Fe₂Co [Cmmm]; r2SCAN meta-GGA (remark: metallic, and in good metals electrons carry most of the heat); PBEsol Wiedemann-Franz electronic thermal conductivity κel at 300 K 230 W/m·K; bulk-to-shear modulus ratio 1.75; longitudinal sound velocity 6.50 km s⁻¹; transverse sound velocity 3.70 km s⁻¹; average sound velocity 4.11 km s⁻¹; TD 544 K; minimum lattice thermal conductivity 1.5 W/m·K
RbKBa₂Br₆ [R3]; r2SCAN+rVV10; formation energy from the elements -2.24 eV atom⁻¹
Ba₂NbO₃N [Cmcm]; HSE06 hybrid DFT; calculated direct band gap 1.51 eV; bandgap calculated with spin–orbit coupling (SOC) 1.51 eV
Sc₂MgC [R3̄m]; r2SCAN meta-GGA; electric field gradient (EFG) Vzz at scandium nuclei 1.18 ×10²¹ V/m²; Sc-site field-gradient asymmetry parameter 0.00; abs(CQ) for Sc 6.28 MHz; highest ν_NQR(Sc) 1.35 MHz; electric field gradient (EFG) Vzz at magnesium nuclei -1.26 ×10²¹ V/m²; Mg-site field-gradient asymmetry parameter 0.00
CoW2Cl10 [Cc]; r2SCAN+U+rVV10; mn* at 27° to the bc-plane normal 1.4 mₑ; electron effective mass at 2° from [101̄] 3.5 mₑ
CsPt2B2 [C2/m]; r2SCAN meta-GGA; electric field gradient (EFG) Vzz at cesium nuclei -22.5 ×10²¹ V/m²; Cs-site field-gradient asymmetry parameter 0.01; abs(CQ) for Cs 1.87 MHz; highest ν_NQR(Cs) 0.400 MHz; electric field gradient (EFG) Vzz at boron nuclei 2.52 ×10²¹ V/m²; B-site field-gradient asymmetry parameter 0.31
Y₂ScIrGa₃Ge₂ [Amm2]; r2SCAN meta-GGA; 44 component of the elastic stiffness tensor in Voigt notation 56.5 GPa; 55 component of the elastic stiffness tensor in Voigt notation 87.0 GPa; 66 component of the elastic stiffness tensor in Voigt notation 91.0 GPa
C₁₂H₁₆Cl₄N₂O₆Pd [P1̄]; r2SCAN+rVV10; electron effective mass at 18° from [11̄1̄] 2.5 mₑ; electron effective mass at 3° from [011̄] 2.9 mₑ; electron effective mass at 17° from [111] 5.7 mₑ
CsBe₂VCl₈ [R3̄]; r2SCAN+U+rVV10; shortest Be–Cl bond length 1.94 angstrom; shortest V–Cl bond length 2.40 angstrom; shortest Cs–Cl bond length 3.49 angstrom
RbK₃Na₂I₆ [C2/m]; r2SCAN+rVV10; ΔE_hull 21 meV atom⁻¹; cohesive energy Ec 2.82 eV atom⁻¹; ρ 3.45 g/cm^3; heat of formation with spin-orbit effects included -1.587 eV atom⁻¹
FrBiTe₂ [R3̄m]; r2SCAN+rVV10; shortest Bi–Te bond length 3.17 angstrom; shortest Fr–Te bond length 3.85 angstrom
BaSr₂Ga₂Si₂ [Immm]; r2SCAN meta-GGA; electric field gradient (EFG) Vzz at silicon nuclei 1.80 ×10²¹ V/m²; Si-site field-gradient asymmetry parameter 0.63
SrEuAl₃O₇ [Cmm2]; r2SCAN meta-GGA; shortest Al–O bond length 1.73 angstrom; shortest Eu–O bond length 2.29 angstrom; shortest Sr–O bond length 2.54 angstrom
CsBeH₃ [C2/m]; r2SCAN meta-GGA; 11 component of the elastic stiffness tensor in Voigt notation 28.4 GPa; 12 component of the elastic stiffness tensor in Voigt notation 7.8 GPa; 13 component of the elastic stiffness tensor in Voigt notation 8.5 GPa; 22 component of the elastic stiffness tensor in Voigt notation 29.3 GPa; 23 component of the elastic stiffness tensor in Voigt notation 7.6 GPa; 33 component of the elastic stiffness tensor in Voigt notation 17.9 GPa
Ca₆NiAg₂ [P2₁/c]; r2SCAN meta-GGA; Ni 3d PDOS per atom integrated over occupied states 9.2; occupied Ni 3d band centre relative to EF -1.61 eV; Ag 4d PDOS per atom integrated over occupied states 9.9; occupied Ag 4d band centre relative to EF -5.05 eV
cubic HfV₂O₇ [Pa3̄]; r2SCAN meta-GGA; abs(CQ) for V 3.13 MHz; highest ν_NQR(V) 0.671 MHz
K₂Mg₂SbAs [P4mm]; r2SCAN+rVV10 shifted to the HSE06 gap; refractive index extrapolated to infinite wavelength 2.62; high-frequency relative permittivity 6.86; index of refraction at 589 nm 3.01; optical anisotropy Δn in the long-wavelength limit 0.053; double refraction for 589 nm light 0.048; direct-transition absorption onset at α = 1 × 10⁴ cm⁻¹ 1.88 eV
CsRb4F5 [C2/m]; r2SCAN meta-GGA; ΔE_hull 5 meV atom⁻¹; cohesive energy Ec 3.67 eV atom⁻¹; ρ 4.06 g/cm^3
SrPtSn [P21/c]; r2SCAN meta-GGA; formation energy from the elements -0.93 eV atom⁻¹
HfMoO₄ [C2/m]; r2SCAN+U; energy separation to the next valence band of the same spin 0.21 eV
SbTeSe₄ [P2/m]; r2SCAN+rVV10; interband imaginary permittivity ε″ at 3 eV 26; interband imaginary permittivity ε″ at 5 eV 7.7
CsCeFeSe₃ [Cmcm]; r2SCAN+rVV10; net magnetic moment μ 0.50 μB/atom
ScZrNi [Pnma]; r2SCAN meta-GGA; DOS(EF) 0.71 per eV per atom
Sc₆PtSb₂ [P6̄2m]; r2SCAN meta-GGA; Sb 5p PDOS per atom integrated over occupied states 4.1; occupied Sb 5p band centre relative to EF -3.44 eV
LiMnAs2O7 [P1]; r2SCAN+U; me* 1.40 mₑ
LaSb₃Se₆ [P2₁/m]; r2SCAN+rVV10; average Bader charge of La 1.81 e; average Bader charge of Sb 1.03 e; average Bader charge of Se -0.82 e
SrRhIr [Imma]; r2SCAN meta-GGA; Re εr at 633 nm wavelength -16; imaginary dielectric function ε2(633 nm) 25
CsAg₃S₂ [C2/m]; HSE06 hybrid DFT; calculated direct band gap 1.33 eV; bandgap calculated with spin–orbit coupling (SOC) 1.30 eV
Zn17Ga2 [R-3m]; r2SCAN meta-GGA; Re εr at 633 nm wavelength -38; imaginary dielectric function ε2(633 nm) 32
RbLiSbCl₆ [P312]; r2SCAN+rVV10; average Bader charge of Rb 0.89 e; average Bader charge of Li 0.91 e; average Bader charge of Sb 1.97 e; average Bader charge of Cl -0.63 e
BaNi₃V₂O₈(OH)₂ [R3̄m]; r2SCAN+U shifted to the HSE06 gap; direct-transition absorption onset at α = 1 × 10⁴ cm⁻¹ 3.95 eV; calculated absorption threshold measured from the band-gap energy 0.12 eV; direct-transition absorption onset at α = 10 × 10⁴ cm⁻¹ 4.69 eV; absorption coefficient at 589 nm from direct transitions 0.00 per μm; ideal PCE at 0.5 μm absorber thickness (direct transitions only) 0.1 %
C₈H₆O₄ [P1̄]; r2SCAN+rVV10 shifted to the HSE06 gap; direct-transition absorption onset at α = 1 × 10⁴ cm⁻¹ 3.69 eV; calculated absorption threshold measured from the band-gap energy 0.09 eV; direct-transition absorption onset at α = 10 × 10⁴ cm⁻¹ 3.69 eV; absorption coefficient at 589 nm from direct transitions 0.00 per μm; ideal PCE at 0.5 μm absorber thickness (direct transitions only) 0.6 %